DFT results

Formula; System; Functional; Remark; Stable charge state at the VBM of InP [e]; Equilibrium charge state with E_F at the conduction band edge of InP [e]
interstitial H near the Al2O3/In-terminated InP(001) interface; 9.1 Å into the InP from interface 1, the upper cation-terminated (001) face of InP against Al2O3, bonded to 1 P at charge +1, bonded to 1 In at charge -1; HSE06; "one site in one model; shallow levels aren't counted; its depth differs with its charge"; 1; -1